Computed values

Mg3PdPt2Ga3 in P-62m was studied in r2SCAN, where its main component Vzz of the EFG tensor at Mg equals -0.88 ×10²¹ V/m², its quadrupole asymmetry parameter for magnesium equals 0.41, its unsigned quadrupole coupling constant (QCC) of Mg equals 4.24 MHz, its frequency of the uppermost Mg NQR line equals 1.23 MHz, its main component Vzz of the EFG tensor at Pd equals 6.99 ×10²¹ V/m² and its quadrupole asymmetry parameter for palladium equals 0.00.
Within r²SCAN+rVV10, RbAg3HfS4 in P-43m (remark: elastically unstable) is found to have a C11 of 56.5 GPa, a C12 of 26.5 GPa and a C44 of -2.4 GPa.
GaSbCl6 in P21/c was studied in r²SCAN+rVV10, where its C44 equals 5.0 GPa, its C55 equals 5.3 GPa, its C66 equals 7.5 GPa, its C15 equals -0.5 GPa, its C25 equals 0.4 GPa and its C35 equals 0.2 GPa.
TaNb6Al in Pm-3 was studied in r2SCAN, where its interband contribution to ε2 at 3 eV equals 17 and its interband contribution to ε2 at 5 eV equals 11.
Within r²SCAN+U shifted to the HSE06 gap, Bi2CoMnO6 in C2/c is found to have a RI at 589 nm (along a) of 2.81, a refractive index for 589 nm light polarised parallel to the b-axis of 2.89 and an index of refraction at 589 nm for light polarized perpendicular to the ab-plane of 2.90.
Within r²SCAN+U, CsPb2NpCl8 in P-1 is found to have an E_above_hull of 81 meV atom⁻¹ and a ρ of 4.29 g/cm3.
Within r²SCAN shifted to the HSE06 gap, Ca2PtH4 in Pmmn is found to have a n(0) of 2.49, a high-frequency dielectric constant of 6.20, a n at 589 nm of 3.26, a long-wavelength birefringence of 0.350, a birefringence at 589 nm of 1.060 and a photon energy at which the direct absorption coefficient reaches 1 μm⁻¹ of 1.81 eV.
K2UPuTe4 in P2/m was studied in r²SCAN+rVV10, where its magnetic moment at the U site equals 2.69 Bohr magnetons and its magnetic moment at the Pu site equals 5.08 Bohr magnetons.
Within r2SCAN, BaCrN2 in Cmce is found to have an unsigned quadrupole coupling constant (QCC) of Cr of 11.7 MHz and a frequency of the uppermost Cr NQR line of 5.93 MHz.
Ta4W5Mo4 in C2/m was studied in r2SCAN, where its average Bader volume per Ta atom equals 15.4 Å³, its average Bader volume per W atom equals 17.3 Å³ and its average Bader volume per Mo atom equals 16.1 Å³.
CaMoON2 in P1 was studied in r2SCAN, where its hole mass 8° off the a-axis equals 0.99 m₀, its hole effective mass mh* at 9° to the [1−1−1] axis equals 1.7 m₀ and its mh* (30° from b*) equals 9.5 m₀.
Nb2Au in Fmmm was studied in r2SCAN, where its average Bader volume per Nb atom equals 16.4 Å³ and its average Bader volume per Au atom equals 20.1 Å³.
Zn2In in Fd-3m was studied in r2SCAN, where its Re εr at 633 nm wavelength equals -48 and its imaginary part of the relative permittivity at 633 nm equals 8.6.
K3ZrSe3 in C2/m was studied in r²SCAN+rVV10, where its nearest-neighbour bond length d(Zr–Se) equals 2.55 Å and its nearest-neighbour bond length d(K–Se) equals 3.08 Å.
Li6Gd2UN6 in P-31m was studied in r²SCAN shifted to the HSE06 gap, where its calculated optical absorption onset relative to Eg equals 0.22 eV, its photon energy at which the direct absorption coefficient reaches 10 μm⁻¹ equals 3.19 eV, its direct contribution to the absorption coefficient at 589 nm equals 0.00 per μm and its ideal solar cell efficiency for a 0.5 μm thick absorber with direct absorption only equals 8.5 %.
RuCu2Zn8 in C2/m was studied in r2SCAN (remark: metallic, and in good metals electrons carry most of the heat), where its bulk modulus divided by modulus of rigidity equals 2.87, its longitudinal sound velocity equals 4.66 km/s, its transverse wave speed cT equals 2.27 km/s, its average acoustic velocity equals 2.55 km/s, its Debye characteristic temperature equals 321 K and its minimum lattice thermal conductivity equals 0.92 W/mK.